Calculated properties

## HgK2O12Pu3 (P-1)
r2SCAN+U results
formation energy: -2.14 eV per atom

## Al6PdSc2 (P-3m1)
r²SCAN results
formation energy: -0.52 eV per atom

## dugganite-type O14Pb3TeV2Zn3
r²SCAN results
formation energy: -1.83 eV per atom

## GaGeRu2 (P4/mmm)
r²SCAN results
formation energy: -0.30 eV per atom

## V5W4 (P-3m1)
r²SCAN results
formation energy: -0.07 eV per atom

## In3Sc2 (P4/m)
r²SCAN results
formation energy: -0.48 eV per atom

## K2Mg3F8 (C2/m)
r²SCAN results
formation energy: -3.56 eV per atom

## Rb6S4Sc (P63mc)
r2SCAN+rVV10 results
formation energy: -1.43 eV per atom

## Mn2S4Sn (P2/m)
r²SCAN results
formation energy: -0.74 eV per atom

## IrLa2Mg4Pd (Amm2)
r²SCAN results
formation energy: -0.52 eV per atom

## Hf2O5Pr2S2 (I4/mmm)
r²SCAN results
formation energy: -3.39 eV per atom

## BaBr4Y (C2/c)
r2SCAN+rVV10 results
formation energy: -2.19 eV per atom

## CuPd7Pt4 (P-3m1)
r²SCAN results
formation energy: -0.04 eV per atom

## Co4RhSc5 (P4/mmm)
r²SCAN results
formation energy: -0.45 eV per atom

## AsIrY (P-62m)
r²SCAN results
formation energy: -1.09 eV per atom

## AlPd2Y5 (I4/mcm)
r²SCAN results
formation energy: -0.58 eV per atom

## F4LuRb (Cmcm)
r²SCAN results
formation energy: -3.90 eV per atom

## LuRhSn (P-62m)
r²SCAN results
formation energy: -0.92 eV per atom

## KNaO7P2Zn (P21/c)
r²SCAN results
formation energy: -2.37 eV per atom

## C14H8S4 (Cc)
r2SCAN+rVV10 results
formation energy: 0.10 eV per atom

## B4NiO10Sc2 (P21/c)
r2SCAN+U results
formation energy: -2.93 eV per atom

## AgCO5Rb5 (Pmm2)
r2SCAN+rVV10 results
formation energy: -1.44 eV per atom

## NiPd2Se4 (C2/m)
r²SCAN results
formation energy: -0.29 eV per atom

## Al2Cl8Sn (C2/c)
r2SCAN+rVV10 results
formation energy: -1.67 eV per atom